SiO2 (P6322), substitutional chromium impurity at the silicon site (CrSi), 1/12 substitution
functional: GGA-PBEsol
remark: doubtful
calculated widest gap near the Fermi level: 2.003 eV
measured: undoped SiO2 (amorphous): band gap = 8.9 eV (approximate)

Zn2TiO4 (P4322), substitutional tantalum impurity at the titanium site (TaTi), 1/4 substitution
functional: r²SCAN
calculated widest gap near the Fermi level: 2.577 eV
calculated gap between filled and empty levels: 0.111 eV
measured: undoped Zn2TiO4 (cubic inverse spinel, Fd-3m): optical gap = 3.44 eV (direct Tauc plot, phase assigned within multiphase powder, diffuse reflectance Tauc plot)

Ge7SSe3Te3 (Cm), substitutional aluminum impurity at the germanium site (AlGe) (site 2 of 7), 1/28 substitution
functional: HSE
calculated widest gap near the Fermi level: 0.576 eV
calculated gap between filled and empty levels: 0.000 eV

BeO (Pm-3n)
functional: GW (G0W0 from r²SCAN)
calculated widest gap near the Fermi level: 7.899 eV
calculated gap between filled and empty levels: 7.899 eV
measured: BeO (P63mc): band gap = 10.4 eV

PoI4 (C2/c), substitutional titanium impurity at the polonium site (TiPo), 1/8 substitution
functional: DSH
calculated widest gap near the Fermi level: 2.675 eV
calculated gap between filled and empty levels: 2.675 eV

LaYO3 (P-6m2), N substituting for O, 1 in 18
functional: GGA-PBEsol
remark: doubtful
calculated widest gap near the Fermi level: 0.733 eV

ordered Cd0.5Hg0.5S (Pna21), substitutional phosphorus impurity at the sulfur site (PS) (site 2 of 2), 1/16 substitution
functional: GGA-PBEsol
calculated widest gap near the Fermi level: 0.225 eV
calculated gap between filled and empty levels: 0.000 eV

ScInO3 (R-3), substitutional chlorine impurity at the oxygen site (ClO), 16.7% Cl-doped
functional: SCAN
remark: doubtful: the moment doesn't fit the electron count, so bands are partly filled on this k-mesh
calculated widest gap near the Fermi level: 1.922 eV
calculated gap between filled and empty levels: 0.000 eV

NaScP2S6 (Fdd2)
functional: RS-DDH
calculated widest gap near the Fermi level: 4.396 eV
calculated gap between filled and empty levels: 4.396 eV

GeS2 (Fdd2), substitutional iodine impurity at the sulfur site (IS) (site 2 of 3), 1/24 substitution
functional: HSE
remark: doubtful: a hybrid seldom loses a moment, so this one has probably kept a false state from its start
calculated widest gap near the Fermi level: 1.824 eV
calculated gap between filled and empty levels: 0.000 eV
net spin moment of the cell: 0.000 μB
largest spin moment on one atom: 0.000 μB
measured: undoped GeS2 (phase not stated): band gap = 3.4 eV

InAl3P2As2 (P-4m2)
functional: HSE
calculated widest gap near the Fermi level: 1.984 eV
calculated gap between filled and empty levels: 1.984 eV

Hf3PtSe8 (C2/m), neutral selenium-site vacancy (VSe) (site 3 of 4), cell size N_atoms = 36
functional: r²SCAN+D3(BJ)
calculated widest gap near the Fermi level: 0.611 eV
calculated gap between filled and empty levels: 0.000 eV

Cd4S3Te (P-4m2), Sb substituting for S (site 2 of 2), 1 in 12
functional: GGA-PBEsol
remark: doubtful
calculated widest gap near the Fermi level: 0.342 eV

Sn12GeSiO16 (P3m1), neutral Li interstitial, 30-atom cell
functional: GGA-PBEsol
calculated widest gap near the Fermi level: 1.482 eV
calculated gap between filled and empty levels: 0.000 eV

Mg2RuH4 (Cmcm), substitutional iron impurity at the ruthenium site (FeRu), 1/8 substitution
functional: r²SCAN
calculated widest gap near the Fermi level: 1.147 eV
calculated gap between filled and empty levels: 1.147 eV

Ag2CdP2S6, two-dimensional structure
functional: HISS
calculated widest gap near the Fermi level: 3.713 eV
calculated gap between filled and empty levels: 3.713 eV